Computed values

formula	symmetry	system	theory	result
ThAu	Cmcm	-	GGA-PBEsol	lowest optical phonon at the zone centre (negative if imaginary) 58.41 cm⁻¹
CdZnSSe	P3m1	-	Stillinger-Weber (force field)	lowest optical phonon at the zone centre (negative if imaginary) 57.85 cm⁻¹
K2TaBiS6	P4/mmm	-	SevenNet-0 (machine-learned potential)	lowest optical phonon at the zone centre (negative if imaginary) -253.4 cm⁻¹
Hg2SeTe	P-4m2	uniaxial [001] strain of -3%	Stillinger-Weber (force field)	lowest optical phonon at the zone centre (negative if imaginary) 58.13 cm⁻¹
BAlSb2	P-4m2	-	MACE-MPA-0 (machine-learned potential)	lowest optical phonon at the zone centre (negative if imaginary) 80.83 cm⁻¹
Ca3SiSe	Imma	-3% biaxial strain in the (001) plane	r²SCAN	lowest optical phonon at the zone centre (negative if imaginary) -68.75 cm⁻¹
InGa2AlO6	R3	-	GGA-PBEsol	lowest optical phonon at the zone centre (negative if imaginary) 148.6 cm⁻¹; mean electronic relative permittivity 4.250; long-wavelength refractive index (mean over directions) 2.062; birefringence (extraordinary less ordinary index) -0.030
anti-Ruddlesden-Popper Sr4Sb2O	I4/mmm	+6.75% shear, axes [100] and [001]	GGA-PBEsol	lowest optical phonon at the zone centre (negative if imaginary) -41.85 cm⁻¹
TiNiGeSi	Pm	-	PET-OMat-S (machine-learned potential)	lowest optical phonon at the zone centre (negative if imaginary) 83.69 cm⁻¹
HfZr3O8	P-42m	-3% equibiaxial strain in (110)	r²SCAN+D3(BJ)	lowest optical phonon at the zone centre (negative if imaginary) -117.7 cm⁻¹; mean electronic relative permittivity 5.073; long-wavelength refractive index (mean over directions) 2.252
Na2SnPbI6	P4/mmm	-	PET-OMAD-S (machine-learned potential)	lowest optical phonon at the zone centre (negative if imaginary) -85.12 cm⁻¹
Mg4As2O9	P-3	P-3 atomic arrangement with 67% mixed pairs	MACE-MPA-0 (machine-learned potential)	lowest optical phonon at the zone centre (negative if imaginary) 61.84 cm⁻¹
Na2MgCd	P63/mmc	-	MACE-MPA-0 (machine-learned potential)	lowest optical phonon at the zone centre (negative if imaginary) 42.90 cm⁻¹
AgAl5Se8	F-43m	-	MACE-MPA-0+D3(BJ) (machine-learned potential)	lowest optical phonon at the zone centre (negative if imaginary) 64.31 cm⁻¹
GePb9	R3m	-	MACE-MPA-0 (machine-learned potential)	lowest optical phonon at the zone centre (negative if imaginary) 10.83 cm⁻¹
NbVO5	Cm	-1.6% equibiaxial strain in (001)	GGA-PBEsol	lowest optical phonon at the zone centre (negative if imaginary) 118.8 cm⁻¹; mean electronic relative permittivity 5.600; long-wavelength refractive index (mean over directions) 2.366
VFeSb	F-43m	-	PET-OMat-S (machine-learned potential)	lowest optical phonon at the zone centre (negative if imaginary) 220.6 cm⁻¹
GaAl2	I4/mmm	under 7.5 GPa	GGA-PBE	lowest optical phonon at the zone centre (negative if imaginary) 114.4 cm⁻¹
InAl2	P-3m1	-	PET-MAD-S 1.6 (machine-learned potential)	lowest optical phonon at the zone centre (negative if imaginary) 51.47 cm⁻¹
B2 MgAu	-	+1.5% equibiaxial strain in (111)	GGA-PBE	lowest optical phonon at the zone centre (negative if imaginary) 171.4 cm⁻¹
Sr2Zr2P3Cl3	Amm2	-	PET-OMAD-S (machine-learned potential)	lowest optical phonon at the zone centre (negative if imaginary) -50.58 cm⁻¹
YScGaN3	I4mm	on the lattice of YScInN3	GGA-PBE	lowest optical phonon at the zone centre (negative if imaginary) -225.3 cm⁻¹
MgCdSc4O8	F-43m	-	GGA-PBEsol	lowest optical phonon at the zone centre (negative if imaginary) 124.0 cm⁻¹; mean electronic relative permittivity 4.316; long-wavelength refractive index (mean over directions) 2.078; birefringence (extraordinary less ordinary index) 0.000
rutile SnO2	P42/mnm	+2% equibiaxial strain in (001)	rigid-ion Morse (force field)	lowest optical phonon at the zone centre (negative if imaginary) 167.4 cm⁻¹
NbSnS4	P-6m2	-	rVV10	lowest optical phonon at the zone centre (negative if imaginary) -58.78 cm⁻¹
K2PdCl4	P4/mmm	+1.5% biaxial strain in the (001) plane, other dimensions held	rev-vdW-DF2	lowest optical phonon at the zone centre (negative if imaginary) 78.92 cm⁻¹
FePdAgIn	F-43m	at 4 GPa	PET-OMat-S (machine-learned potential)	lowest optical phonon at the zone centre (negative if imaginary) 115.2 cm⁻¹
MgGeNAs	P3m1	at the lattice parameters of MgGeNSb	GGA-PBEsol	lowest optical phonon at the zone centre (negative if imaginary) 126.8 cm⁻¹
TaSTe	-	sheet, +2% biaxial strain in its plane	GGA-PBE	lowest optical phonon at the zone centre (negative if imaginary) 107.5 cm⁻¹
FeTeSe	Pmn21	uniaxial [010] strain of +1.5%	GGA-PBE	lowest optical phonon at the zone centre (negative if imaginary) 120.7 cm⁻¹
GaSb	I-4m2	uniaxial [110] strain of -0.75%	GGA-PBEsol	lowest optical phonon at the zone centre (negative if imaginary) 53.96 cm⁻¹
HfS2	-	two-dimensional structure, biaxially strained in plane by +3%	GGA-PBE	lowest optical phonon at the zone centre (negative if imaginary) 131.5 cm⁻¹